* CaAl [Cmcm]: PBEsol formation energy from the elements -0.23 eV per atom
* CsGaH₄ [F4̄3m]: PBEsol+D3(BJ) formation energy from the elements -0.23 eV per atom
* Rb₂LaScS₄ [P3̄m1]: PBEsol formation energy from the elements -1.80 eV per atom
* LaPt [Cmcm]: OFR2 (remark: doubtful: it includes the strain energy of another functional's geometry) formation energy from the elements -1.22 eV per atom; vs experiment: formation enthalpy = -199 kJ/mol (298 K, high temperature calorimetry)
* Hf₂Al [I4/mcm]: HSE06 formation energy from the elements -0.31 eV per atom
* CsClF₆ [R3̄]: LDA formation energy from the elements -1.63 eV per atom
* MgCd₄S₃Te₂ [R3m]: r2SCAN formation energy from the elements -0.78 eV per atom
* NaSrTlCl6 [P312]: PBEsol formation energy from the elements -1.56 eV per atom
* TiPd [P2₁/m]: PBEsol formation energy from the elements -0.57 eV per atom
* ZrRuSe [F4̄3m]: PBEsol formation energy from the elements -0.68 eV per atom
* Sr7CaAs4 [R3m]: PBEsol formation energy from the elements -0.86 eV per atom
* TiVNi₂Si₄ [P4/mmm]: PBEsol formation energy from the elements -0.52 eV per atom